Simulation summary

r²SCAN+rVV10 gives Mo(110) on NaTaO3(120) (orthorhombic perovskite structure) a separation between the metal and substrate slabs of 1.29 Å.
r2SCAN gives a ScSn2/3C-SiC(001) stack an interfacial energy per unit area (γ_int) of 1.42 J/m^2.
HSE06 + SOC gives the interface of AlxGa1−xN (x = 0.5625) with AlxGa1−xN (x = 0.125) on GaN(0001) a conduction band offset of the second layer with respect to the first layer of -0.518 eV, a calculated energy gap of the first layer of 4.217 eV and a calculated energy gap of the second layer of 3.466 eV.
r2SCAN gives crystalline Zr3HfN4 on amorphous HfO2 with 4.5 O/nm² between them (remark: a learned potential made the glass) a vacuum work function of the electrode cleaved from the insulator of 5.137 eV.
r²SCAN+rVV10 gives Pnma YF3(101) on P-3m1 ThCu2P2(0001) an interfacial work of separation of 0.56 J/m^2, a minimum interfacial distance of 2.07 Å and an interface dipole of -0.29 eV.
r²SCAN+rVV10 predicts that cubic Li3Sb(111) covered by rhombohedral Sr3P2O8(0001) has an interfacial work of separation of 0.93 J/m^2, a minimum interfacial distance of 1.87 Å and an interface dipole of -2.83 eV.
r²SCAN with HSE06 band edges gives PdSi on In2AsP(001) (remark: this method failed a lab check: a barrier's change between two contacts on one III–V crystal; this method failed a lab check: a barrier's change between two nitrides or other such compounds on Si or Ge) an n-SBH of 0.05 eV and a p-SBH of 0.70 eV.
r²SCAN+rVV10 gives wurtz-kesterite Ag2ZnSiS4(010) covered by orthorhombic AgCu2PS4(010) an interfacial work of separation of 0.74 J/m^2, a minimum interfacial distance of 2.29 Å and an interface dipole of -0.28 eV.
r²SCAN+rVV10 with HSE06 band edges predicts that Pnma Ir2Si(010) on Pnma NaMgF3(001) (remark: this method failed a lab check: a barrier's change between two metals on one substrate) has an n-SBH of 3.62 eV and a p-SBH of 5.99 eV.
r²SCAN+rVV10 with HSE06 band edges gives a X1-La2SiO5(010)/cubic MgSe2(100) stack a valence band offset of the film with respect to the substrate of -1.92 eV and a conduction band offset of the film with respect to the substrate of 1.66 eV.
r²SCAN+rVV10 predicts that rhombohedral ScAlCO(01-12) covered by C15 ScNi2(100) (remark: this method failed a lab check: work of separation) has an interfacial work of separation of 2.34 J/m^2.
r²SCAN+rVV10 gives rhombohedral NaErS2(10-14) covered by TaN(10-11) [P-6m2] a minimum interfacial distance of 2.48 Å and an interface dipole of 1.19 eV.